{"formula": "YSc2InN4", "sg": "I4/mmm", "case": "+1% uniaxial strain along [110]", "xc": "PBEsol on HSE06 bands with spin–orbit coupling", "remark": "doubtful", "average electron mobility perpendicular to the stress at 300 K [cm2/V·s]": 176.1}